the aqueous cleavage of the Si-Si bond of SiH2(SiH3)-SiH3 (a cluster model of silicon) by OH⁻ (1 further explicit water, etchant at 1 mol/L, associative path) was studied in PBE0-D3(BJ)/SMD//B3LYP-D4 (remark: this method missed its lab check; the vibrations don't confirm a saddle; with so few waters the separated reactants lie too high, so the etchant seems too reactive), where its relative Gibbs energy of TS1 (Si-O formation, 25 °C, separated reactants taken as zero) equals 37.2 kJ/mol. Within PBE0-D3(BJ)/SMD//B3LYP-D4, the aqueous oxidation of the Si-Si bond of Si(OSiH3)(SiH3)(OH)-SiH3 (a cluster model of silicon with oxygen) by peracetic acid (3 further explicit waters, etchant at 1 mol/L, multistep oxidation) (remark: this method missed its lab check; no saddle was found, so a constrained structure stands in for it) is found to have a relative Gibbs energy of TS1 (Si-O formation, 25 °C, separated reactants taken as zero) of 68.3 kJ/mol. neutral aqueous hydrolysis of SiF3–NHBH2 (a cluster mimicking SiBN) at the Si–N bond (associative route in pure H₂O, 3 explicit waters in addition to the reactants) was studied in PBE0-D3(BJ)/SMD//B3LYP-D4 (remark: this method missed its lab check; no saddle was found, so a constrained structure stands in for it; in ωB97M-V/SMD it lies below a neighboring minimum, so is no barrier from that side), where its relative Gibbs energy of TS1 (Si-O formation, 25 °C, separated reactants taken as zero) equals 22.1 kJ/mol. the Ge(GeH3)2(OH)-GeH3 germanium cluster model with its Ge-Ge bond oxidized by peroxyacetic acid and HF in aqueous solution (+3 explicit H2O, [preassociated etchant] = 1 M, stepwise oxidation) was studied in r²SCAN-D4/SMD//B3LYP-D4 (remark: this method missed its lab check; no saddle was found, so a constrained structure stands in for it), where its ΔG at 25 °C from the separated reactants to the first transition state (Ge–O bond formation with hydrogen transfer) equals 55.5 kJ/mol. Within PBE0-D3(BJ)/SMD//B3LYP-D4, the aqueous oxidation of the Si-Sb bond of SiF3-SbH2 (a cluster model of antimony-doped silicon) by HO2⁻ (1 M etchant, +3 explicit H2O, multi-step oxidation) (remark: this method missed its lab check; no saddle was found, so a constrained structure stands in for it) is found to have a relative Gibbs energy of TS1 (Si-O formation, 25 °C, separated reactants taken as zero) of 22.7 kJ/mol. Within r²SCAN-D4/SMD//B3LYP-D4, the aqueous cleavage of the Ge-Ge bond of Ge(GeH3)3-GeH3 (a cluster model of germanium) by F⁻ with NH4⁺ (3 further explicit waters, etchant at 1 mol/L, its parts already together, direct path with no adduct) (remark: this method missed its lab check; no saddle was found, so a constrained structure stands in for it) is found to have a ΔG‡ of the first step (concerted Ge–F formation and Ge–Ge cleavage) measured from the separated reactants at 25 °C of 154.8 kJ/mol. the aqueous-phase reaction in which ClO⁻ oxidizes the Ge-Ge bond of the germanium model cluster GeH2(OH)-GeH3 (1 M etchant, +3 explicit H2O, multi-step oxidation) was studied in r²SCAN-D4/SMD//B3LYP-D4 (remark: this method missed its lab check; no saddle was found, so a constrained structure stands in for it; in ωB97M-V/SMD it lies below a neighboring minimum, so is no barrier from that side), where its relative Gibbs energy of TS1 (Ge-O formation, 25 °C, separated reactants taken as zero) equals 29.5 kJ/mol. Within ωB97M-V/C-PCM//B3LYP-D4, the aqueous MoO2(OH)-OMoO2OH + NH3 reaction (Mo–O cleavage, MoO3 cluster model) (explicit solvation by 3 further H2O, 1 mol dm⁻³ etchant, mechanism in which the metal first coordinates the new ligand) (remark: this method missed its lab check; includes the metal's uptake of water; the metal may hold too few waters; forms with a further bridge, which can be much lower, were left out) is found to have a ΔG at 25 °C from the separated reactants to the first transition state (Mo–N bond formation with hydrogen transfer) of -12.1 kJ/mol, a free energy at 25 °C of the intermediate with the bond unbroken and a new non-aqua ligand on the metal centre, relative to the isolated reactants of -59.8 kJ/mol and a product-complex free energy at 25 °C, referenced to the free reactants of -33.6 kJ/mol. the Si-Si bond-breaking attack of OH⁻(aq) on the SiF3-SiH2F cluster model of silicon (3 additional explicit water molecules, 1 M etchant, associative mechanism) was studied in LC-ωPBE-D3(BJ)/SMD//B3LYP-D4 (remark: this method missed its lab check; no saddle was found, so a constrained structure stands in for it), where its relative Gibbs energy of TS1 (Si-O formation, 25 °C, separated reactants taken as zero) equals 30.9 kJ/mol. Si-Si bond scission of Si(OH)3-Si(OH)3 by water in aqueous solution (silicon cluster model) (associative route in pure H₂O, 3 explicit waters in addition to the reactants) was studied in ωB97M-V/SMD//B3LYP-D4 (remark: this method missed its lab check; in ωB97M-V/SMD it lies below a neighboring minimum, so is no barrier from that side), where its ΔG(separated reactants → TS1) for Si-O formation with 2 H transfers at 25 °C equals 82.9 kJ/mol. the reaction of Si(SiH3)3-SiH3 with H2O2/NH3 in water (Si-Si bond oxidation, silicon cluster model) (+3 explicit H2O, [preassociated etchant] = 1 M, stepwise oxidation) was studied in PBE0-D3(BJ)/SMD//B3LYP-D4 (remark: this method missed its lab check; the vibrations don't confirm a saddle), where its relative Gibbs energy of TS1 (Si-O formation, 25 °C, separated reactants taken as zero) equals 64.0 kJ/mol. Within PBE0-D3(BJ)/SMD//B3LYP-D4, aqueous-phase Zn–O bond scission by H2SO4 in the Zn(OH)(H2O)2–OZn(OH)(H2O)2 cluster model of In-, Ga-, Zn- or Sn-based oxides (IGZO, ITO, etc.) (1 M pre-complexed etchant, +3 explicit H2O, new metal-ligand bond forms first) (remark: this method missed its lab check; includes the metal's uptake of water; the metal may hold too few waters; forms with a further bridge, which can be much lower, were left out) is found to have a relative Gibbs energy of TS1 (Zn-O formation, 25 °C, separated reactants taken as zero) of -95.0 kJ/mol and a ΔG of TS2 vs. separated reactants (Zn–O cleavage, 25 °C) of -89.4 kJ/mol. the aqueous cleavage of the Si-Si bond of Si(SiH3)F2-SiH3 (a cluster model of silicon) by F⁻ (no further explicit waters, etchant at 1 mol/L, associative path) was studied in PBE0-D3(BJ)/SMD//B3LYP-D4 (remark: this method missed its lab check; no saddle was found, so a constrained structure stands in for it; with so few waters the separated reactants lie too high, so the etchant seems too reactive), where its relative Gibbs energy of TS1 (Si-F formation, 25 °C, separated reactants taken as zero) equals 19.7 kJ/mol and its G_rel of the second TS (Si–Si bond rupture, 25 °C, zero at the isolated reactants) equals -13.5 kJ/mol. Within PBE0-D3(BJ)/SMD//B3LYP-D4, the Ge–Si bond oxidation reaction between GeH3-SiH3 (cluster representation of SiGe) and the aqueous H2O2/HF system (+3 explicit H2O, [preassociated etchant] = 1 M, stepwise oxidation) (remark: this method missed its lab check; no saddle was found, so a constrained structure stands in for it; in ωB97M-V/SMD it lies below a neighboring minimum, so is no barrier from that side) is found to have a relative Gibbs energy of TS1 (Si-O formation, 25 °C, separated reactants taken as zero) of 102.7 kJ/mol. the aqueous cleavage of the Ge-O bond of Ge(GeH3)3-OGeH3 (a cluster model of germanium's native oxide) by HF with H3O⁺ (3 further explicit waters, etchant at 1 mol/L, its parts already together, associative path) was studied in LC-ωPBE-D3(BJ)/SMD//B3LYP-D4 (remark: this method missed its lab check), where its ΔG at 25 °C from the separated reactants to the first transition state (Ge–F bond formation with hydrogen transfer) equals 13.7 kJ/mol, its G(adduct intermediate) − G(separated reactants) at 25 °C equals 5.4 kJ/mol and its product-complex free energy at 25 °C, referenced to the free reactants equals -2.2 kJ/mol. the aqueous oxidation of the Ge-Si bond of Ge(SiH3)3-SiH3 (a cluster model of SiGe) by H2O2 with HF (3 further explicit waters, etchant at 1 mol/L, its parts already together, multistep oxidation) was studied in ωB97M-V/C-PCM//B3LYP-D4 (remark: this method missed its lab check; in ωB97M-V/SMD it lies below a neighboring minimum, so is no barrier from that side), where its ΔG(separated reactants → TS1) for Si-O formation with 2 H transfers at 25 °C equals 108.2 kJ/mol. the aqueous cleavage of the Si-Br bond of Si(SiH3)3-Br (a cluster model of silicon after a halogen's etch) by HO2⁻ (keeping its O-O bond) (3 additional explicit water molecules, 1 M etchant, associative mechanism) was studied in LC-ωPBE-D3(BJ)/SMD//B3LYP-D4 (remark: this method missed its lab check; no saddle was found, so a constrained structure stands in for it), where its relative Gibbs energy of TS1 (Si-O formation, 25 °C, separated reactants taken as zero) equals 21.1 kJ/mol and its ΔG of TS2 vs. separated reactants (Si–Br cleavage, 25 °C) equals -56.2 kJ/mol. the aqueous Hf(OH)3-OHf(OH)3 + H3PO4 reaction (Hf–O cleavage, HfO2 cluster model) (explicit solvation by 3 further H2O, 1 mol dm⁻³ etchant, mechanism in which the metal first coordinates the new ligand) was studied in LC-ωPBE-D3(BJ)/SMD//B3LYP-D4 (remark: this method missed its lab check; includes the metal's uptake of water; the metal may hold too few waters; forms with a further bridge, which can be much lower, were left out), where its relative Gibbs energy of TS1 (Hf-O formation, 25 °C, separated reactants taken as zero) equals -98.9 kJ/mol, its free energy at 25 °C of the intermediate with the bond unbroken and a new non-aqua ligand on the metal centre, relative to the isolated reactants equals -153.3 kJ/mol, its ΔG of TS2 vs. separated reactants (Hf–O cleavage, 25 °C) equals -111.7 kJ/mol and its product-complex free energy at 25 °C, referenced to the free reactants equals -114.5 kJ/mol. the aqueous oxidation of the Si-H bond of Si(SiH3)3-H (a cluster model of silicon) by HO2⁻ (no further explicit waters, etchant at 1 mol/L, multistep oxidation) was studied in ωB97M-V/SMD//B3LYP-D4 (remark: this method missed its lab check; no saddle was found, so a constrained structure stands in for it; in ωB97M-V/SMD it lies below a neighboring minimum, so is no barrier from that side; with so few waters the separated reactants lie too high, so the etchant seems too reactive), where its relative Gibbs energy of TS1 (Si-O formation, 25 °C, separated reactants taken as zero) equals 22.7 kJ/mol. the cleavage of the Si–O bond by aqueous OH⁻ in the Si(OSiH3)2F-OSiH3 cluster model of SiO2 (3 additional explicit water molecules, 1 M etchant, associative mechanism) was studied in DLPNO-CCSD(T)/CBS//B3LYP-D4 plus ωB97M-V/SMD solvation (remark: this method missed its lab check; no saddle was found, so a constrained structure stands in for it), where its relative Gibbs energy of TS1 (Si-O formation, 25 °C, separated reactants taken as zero) equals 47.1 kJ/mol. Within ωB97M-V/C-PCM//B3LYP-D4, the cleavage of the Si–N bond in the cluster model Si(SiH3)2(NH2)–NHSiH3 of silicon-rich nitride by the anion HF2⁻ in water (3 additional explicit water molecules, 1 M etchant, associative mechanism) (remark: this method missed its lab check; in ωB97M-V/SMD it lies below a neighboring minimum, so is no barrier from that side) is found to have a relative Gibbs energy of TS1 (Si-F formation, 25 °C, separated reactants taken as zero) of 44.9 kJ/mol and a Gibbs free energy change at 25 °C from the isolated reactants to the third transition state (transfer of hydrogen) of 17.1 kJ/mol. Within r²SCAN-D4/SMD//B3LYP-D4, the aqueous In(OH)2(H2O)-PH2 + H2SO4 reaction (In–P cleavage, InP cluster model) (1 M pre-complexed etchant, +3 explicit H2O, new metal-ligand bond forms first) (remark: this method missed its lab check; includes the metal's uptake of water; the metal may hold too few waters) is found to have a TS1 Gibbs energy minus the sum of the isolated reactant Gibbs energies (H transfer, T = 25 °C) of -28.5 kJ/mol, a ΔG_INT1 vs. separate reactants (bond unbroken, no new ligand other than H2O on the metal, 25 °C) of -61.6 kJ/mol, a ΔG of TS2 vs. separated reactants (In–O formation, 25 °C) of -24.5 kJ/mol and a TS3 free energy vs. free reactants (In-P bond rupture, 25 °C) of -42.5 kJ/mol. Within PBE0-D3(BJ)/SMD//B3LYP-D4, Ge-Ge bond cleavage in GeH2(GeH3)-GeH3 (a cluster model of germanium) by HF2⁻ in aqueous solution (adduct-free direct pathway, 1 M etchant, 4 added explicit waters) (remark: this method missed its lab check; no saddle was found, so a constrained structure stands in for it) is found to have a ΔG‡ of the first step (concerted Ge–F formation and Ge–Ge cleavage) measured from the separated reactants at 25 °C of 147.7 kJ/mol. Within ωB97M-V/SMD//B3LYP-D4, the aqueous oxidation of the Si-H bond of Si(SiH3)2F-H (a cluster model of silicon) by H2O2 with F⁻ (+3 explicit H2O, [preassociated etchant] = 1 M, stepwise oxidation) (remark: this method missed its lab check; no saddle was found, so a constrained structure stands in for it) is found to have a ΔG at 25 °C from the separated reactants to the first transition state (Si–O bond formation with hydrogen transfer) of 28.3 kJ/mol.